Simulation summary

| Formula | Space group | System | Functional | Distance from the Nb atom to its nearest neighbour, O (charge -1) [Å] | Displacement of the Nb atom from the lattice site (charge -1) [Å] |
|---|---|---|---|---|---|
| rhombohedral lanthanum aluminate | #167 | Nb_Al | r²SCAN | 2.08 | 0.00 |